{"formula": "RbMgH2F", "sg": "P4/mmm", "case": "+1.5% uniaxial strain along [110]", "xc": "PBEsol", "static dielectric constant κ": 8.7}
{"formula": "PbSWO6", "sg": "P3", "xc": "PBEsol", "static dielectric constant κ": 17.8}
{"formula": "Cd2GaPN4", "sg": "Pmn21", "xc": "PBEsol", "remark": "doubtful", "static dielectric constant κ": 11.8}
{"formula": "pyrite-type GeN2", "sg": "Pa-3", "case": "at 20 GPa", "xc": "PBEsol", "static dielectric constant κ": 13.7}
{"formula": "Sc2InAlN4", "sg": "P2/m", "xc": "PBEsol", "static dielectric constant κ": 48.7}
{"formula": "LaYO2Te", "sg": "I4mm", "xc": "PBEsol", "static dielectric constant κ": 21.9}
{"formula": "SnHfSiGeO7", "sg": "P1", "case": "-3.6% uniaxial strain along [001], other dimensions held", "xc": "r2SCAN", "static dielectric constant κ": 18.7}
{"formula": "Cd2InGa3O8", "sg": "R-3m", "xc": "PBEsol", "static dielectric constant κ": 12.0}
{"formula": "Na2PbI4", "sg": "Cmmm", "case": "+2.4% biaxial strain in the (001) plane, other dimensions held", "xc": "r2SCAN", "static dielectric constant κ": 10.7}
{"formula": "Ba2SnO4 (dibarium stannate)", "sg": "Pbam", "xc": "r2SCAN", "static dielectric constant κ": 15.1}
{"formula": "AuGaS2", "sg": "R-3m", "xc": "PBEsol", "static dielectric constant κ": 14.3}
{"formula": "gamma-TaNO", "case": "+2.4% biaxial strain in the (100) plane", "xc": "PBEsol", "static dielectric constant κ": 46.5}
{"formula": "ZnAl2ZrN4", "sg": "Pm", "xc": "r2SCAN", "static dielectric constant κ": 10.8}
{"formula": "Ra2AsI", "sg": "R-3m", "xc": "r2SCAN+D3(BJ)", "static dielectric constant κ": 11.5}
{"formula": "Na2LaScSeS3", "sg": "Pm", "xc": "PBEsol", "static dielectric constant κ": 18.0}
{"formula": "Cd2Zn2SeS3", "sg": "C2", "case": "on the lattice of Mg2Zn2SeS3", "xc": "PBEsol", "static dielectric constant κ": 9.4}